DFT results

## niobium oxide diiodide (C2, #5), two-dimensional (2D) nanosheet, number of layers: 3
LDA results
remark: doubtful
cleaving energy: 0.23 J m-2

## ordered Ga0.25Al0.75As (P-3m1, #164)
r2SCAN results
density of electronic states g(E) within roughly 0.2 eV on either side of the Fermi level: 0.247 states/eV per atom